DFT results

Within PBE0-D3(BJ)/SMD//B3LYP-D4 with no outer waters and a literature proton hydration energy, the loss of H⁺ from [Ni(HSO4)(H2O)5]⁺ to give [Ni(SO4)(H2O)5] in water (ligand, in any protonation state: sulfate) (remark: the same calculation in ωB97M-V/SMD missed its lab check; the method's mean absolute error on like measurements is 4.1 log units) is found to have a pKa (25 °C) of -1.3.
an N dangling bond (backed by two Si) with added H near the interface of SiO2 on Si3N4 (3.7 Å into the amorphous Si3N4 from interface 2) was studied in r²SCAN (remark: one site in one model; a lower structure may be missing; not checked against measurements), where its dissociation energy for release of a free H atom, defect charge q = 0 in both initial and final states equals 4.95 eV, its H binding energy with EF at the valence band edge of a-Si3N4 (free-atom reference, positive = bound) equals 4.95 eV, its detachment energy of hydrogen as a free atom when the Fermi level lies at midgap of amorphous Si3N4 equals 3.73 eV and its dissociation energy for release of a free H atom, EF = E_CBM of a-Si3N4 equals 1.96 eV.
gaseous Al(NEt2)3 (name: tris(diethylamido)aluminium) was studied in binary-encounter-Bethe (BEB) theory on Hartree-Fock orbitals with an ωB97M-V threshold (remark: not checked against measurements), where its 8 eV total electron ionisation (EI) cross-section equals 0.0789 Å², its 10 eV total electron ionisation (EI) cross-section equals 0.723 Å², its 12 eV total electron ionisation (EI) cross-section equals 1.69 Å², its 15 eV total electron ionisation (EI) cross-section equals 4.84 Å², its 20 eV total electron ionisation (EI) cross-section equals 13.6 Å² and its 30 eV total electron ionisation (EI) cross-section equals 27.0 Å².
the reaction Ru(cod)(CO)3* → Ru(CO)3* + cod* on Ru(0001) (cod: 1,5-cyclooctadiene) was studied in rev-vdW-DF2 (remark: this method missed its lab check; a ligand is bound by another atom than usual), where its energy barrier for the surface reaction from the adsorbed initial state equals 2.20 eV.